DFT results

Na4HClBr2 (P2/m, #10) by hybrid DFT (HSE06) -> calculated smallest direct gap 5.000 eV, hole mass (harmonic mean over directions) 2.126 m_e
MoSSe (Pm, #6) by rev-vdW-DF2 -> energy of formation -0.73 eV/atom